intermetallic TiNbRu₆ (No. 123) / OFR2 / density of states within about 0.2 eV of the Fermi energy: 1.179 states/eV per atom